{"formula": "glassy InGaZnO4", "case": "O atom (bonded to 1 In, 1 Ga and 2 Zn; 2.98 Å from the defect) at an O vacancy holding one H (charge +1; as H on metal; the missing O was bonded to 1 In and 3 Zn; nearest metals Zn at 1.8 Å, Zn at 2.0 Å, In at 2.2 Å, Zn at 2.6 Å and Ga at 3.3 Å)", "xc": "r2SCAN meta-GGA", "remark": "not checked against measurements; a learned potential made the glass; without the cell's charged background, about 0.2 eV higher per unit of positive charge; with the core hole its sign may differ", "initial-state oxygen 1s core-electron binding energy minus its mean value in the film without defects [eV]": 0.34, "O 1s binding energy shift without final-state effects, relative to the same atom in the absence of the defect [eV]": 0.19}